Within rev-vdW-DF2, NbMo<sub>3</sub>Se<sub>6</sub>Te<sub>2</sub> (P3m1) (-1.6% biaxial strain in the (0001) plane) (remark: doubtful: the average over energy may be far from the value at the Fermi level itself, and can even change the other way) is found to have a density of electronic states g(E) within roughly 0.4 eV on either side of the Fermi level of 0.320 states/eV per atom.